DFT results

At the DFT (r2SCAN) level, tetragonal Zn2AgPt2 (100) [P4/mbm, No. 127] (film 7.3 angstroms in thickness) shows a theoretical band gap of 0.00 eV.

According to HISS, orthorhombic ordered Sr0.25Ca0.75PdP [Pmm2, No. 25] has a theoretical band gap of 0.00 eV.

According to hybrid DFT (HSE06), orthorhombic Pd2Ta (010) [Immm, No. 71] (film 7.7 angstroms in thickness) has a theoretical band gap of 0.00 eV.

At the hybrid DFT (HSE06) level, tetragonal Pt8Ta (001) [I4/mmm, No. 139] (film 5.9 angstroms in thickness) shows a theoretical band gap of 0.00 eV.

At the DFT (r2SCAN) level, monoclinic TaLi2O3 (010) [C2/m, No. 12] (film 4.4 angstroms in thickness) shows a theoretical band gap of 2.34 eV.

According to hybrid DFT (HSE06), a film, in (110) orientation, of PtRu3GeSi3 (about 11 Å thick, with lead in place of the outermost silicon) has a theoretical band gap of 0.00 eV.

According to hybrid DFT (HSE06), orthorhombic ordered Sr2Al0.5Ga2.5 [Amm2, No. 38] has a theoretical band gap of 0.00 eV.

According to hybrid DFT (HSE06), the (100) surface of Na3CoO2 [P42/mnm] (4.6 Å film) has a theoretical band gap of 2.03 eV.

At the DFT (r2SCAN) level, tetragonal ZnLa2Ca (110) [P4mm, No. 99] (film 7.7 angstroms in thickness) shows a theoretical band gap of 0.00 eV.

According to HSE06+D3(BJ), a sheet of Nb2MoTe6 [C2/m] (1 layer) has a theoretical band gap of 0.00 eV.

According to DFT-LDA, a film, in (11-20) orientation, of BiGa4In (≈7-Å-thick layer) has a theoretical band gap of 0.00 eV.

At the hybrid DFT (HSE06) level, tetragonal HfFe2F8 (110) [I-42m, No. 121] (film 7.0 angstroms in thickness) shows a theoretical band gap of 3.95 eV.

At the hybrid DFT (HSE06) level, tetragonal Zn8Hf (110) [I4/mmm, No. 139] (film 11.7 angstroms in thickness) shows a theoretical band gap of 0.00 eV.

According to hybrid DFT (HSE06), orthorhombic ordered In0.6Al0.4P0.6Sb0.4 [Imm2, No. 44] has a theoretical band gap of 1.18 eV.

At the HISS level, monoclinic AlAuS2 [P2/c, No. 13] shows a theoretical band gap of 1.58 eV.

According to DFT-LDA, monoclinic Al2InScCu4S4Se4 [C2, No. 5] has a theoretical band gap of 1.03 eV.

According to rev-vdW-DF2, a sheet of PtSeTe [P-3m1] (2 layers) has a theoretical band gap of 0.00 eV.

At the LDA+U+SOC level, an isolated sheet of monoclinic UB2O6 [C2, No. 5] (3 ML) shows a theoretical band gap of 3.32 eV.

At the DFT (PBEsol) level, a film, in (010) orientation, of Ga3PtRu2 (parent-cubic {110} orientation, with a thickness of about 13 Å) shows a theoretical band gap of 0.00 eV.

At the MS-B86bl level, V4MoIr5 [P4/mmm] shows a theoretical band gap of 0.00 eV.

At the DFT (PBEsol) level, the (110) surface of Heusler ScCu2Ga [Fm-3m] (4.3 Å film) shows a theoretical band gap of 0.00 eV.

At the HSE12s level, orthorhombic NbGeTe4 [Cmc21, No. 36] shows a theoretical band gap of 0.00 eV.

At the rVV10 level, a sheet of PtOF2 [Pca21] (2 layers) shows a theoretical band gap of 0.64 eV.

At the hybrid DFT (HSE06) level, trigonal Pt7Rh2 (10-10) [P-31m, No. 162] (film 4.1 angstroms in thickness) shows a theoretical band gap of 0.00 eV.